First-principles data

At the HSE06 level, CsRb₂NbSe₃Te (Cm, #8) (remark: doubtful: the cell and its end members may not have kept one structure) shows a mixing enthalpy with respect to R3m Rb₃NbSe₃Te and R3m Cs₃NbSe₃Te of -3.997 meV per atom. At the r2SCAN level, the titanium iridium rhodium antimonide Ti₂IrRhSb₂ (P-4m2, #115) shows a shear modulus (VRH average) of 66.91 GPa, a modulus of elasticity (Hill average) of 176.6 GPa, a highest zone-center phonon frequency of the computed cell of 282.7 cm^-1, a mixing enthalpy with respect to F-43m TiRhSb and F-43m TiIrSb of 0.449 meV per atom, a polycrystalline Poisson's ratio ν (Hill average) of 0.320 and a polycrystalline longitudinal sound velocity of 5.247 km/s. At the PET-OMat-S (machine-learned potential) level, the rubidium sodium cerium sulfide Rb₂NaCe₃S₆ (C2/m, #12) shows a B_0 of 35 GPa. According to WC, ZrCuAuZn (F-43m) has a calculated bandgap of 0.00 eV. According to PET-OMat-S (machine-learned potential), Ag4Al (Cmmm) has a cell volume per atom of 18.8 A^3/atom. According to LDA, PNO (I2₁2₁2₁, #24) ((010)-plane biaxial strain: -3%, cell clamped out of plane) has a calculated bandgap of 4.83 eV. At the r2SCAN level, Sc₂SbAsSe₆ (Pm, #6) (remark: doubtful) shows a mean high-frequency relative permittivity of 11.71 and a mean long-wavelength refractive index of 3.422. At the r2SCAN level, the yttrium silver telluride YAgTe₂ (P3m1, #156) shows a formation enthalpy of -1.09 eV atom⁻¹.